HSE06 hybrid DFT gives the complex formed by substitutional B on the Si site and substitutional F on the C site in 4H-SiC (#186) (4H polytype, charge +1, spin 1/2, on the hexagonal site of Si and the quasi-cubic site of C, about C1 symmetry, nucleus: Si with 3 C at 1.84 to 1.85 Å, with the most spin) (remark: this charge is never the stable one; the isotropic part lacks core polarization) a ²⁹Si HFC Axx (principal value of smallest magnitude) of -208 MHz, an intermediate-magnitude principal value of the ²⁹Si hyperfine tensor of -208 MHz and a silicon-29 hyperfine interaction along the principal axis of strongest coupling of -384 MHz.
HSE06 hybrid DFT predicts that S on Si's site next to Te on Si's site in diamond cubic Si (Fd-3m) (charge +1, spin 1/2, about Cs symmetry, nucleus: Si with 4 Si at 2.35 to 2.36 Å, 3.87 Å from the atom with the most spin) (remark: probably depends on the cell's size; sensitive to the k-mesh; the isotropic part lacks core polarization) has a ²⁹Si HFC Axx (principal value of smallest magnitude) of -17.5 MHz, an intermediate-magnitude principal value of the ²⁹Si hyperfine tensor of -17.7 MHz and a silicon-29 hyperfine interaction along the principal axis of strongest coupling of -19.5 MHz.
HSE06 hybrid DFT predicts that the complex formed by substitutional Ge on the Si site and substitutional Mg on the Si site in beta-Si3N4 (charge -1, spin 1/2, about Cs symmetry, nucleus: Si with 4 N at 1.72 to 1.73 Å, 1.73 Å from the atom with the most spin) (remark: the isotropic part lacks core polarization) has a ²⁹Si HFC Axx (principal value of smallest magnitude) of 28.4 MHz, an intermediate-magnitude principal value of the ²⁹Si hyperfine tensor of 28.8 MHz and a silicon-29 hyperfine interaction along the principal axis of strongest coupling of 29.7 MHz.